DFT results

We ran TPSS on ordered InP0.5As0.25Sb0.25 [P3m1, no. 156] and found that its average volume per atom is 29.3 Å³ per atom.

When Sn2HfSe6 [P-3m1, no. 164] is calculated with rev-vdW-DF2, the average volume per atom is 26.6 Å³ per atom.

When In2SeBr4 [I4/mmm, no. 139] is calculated with r2SCAN, the average volume per atom is 34.9 Å³ per atom.

We ran PBEsol on ZnPb4S3Se2 [I4mm, no. 107] and found that its average volume per atom is 25.1 Å³ per atom.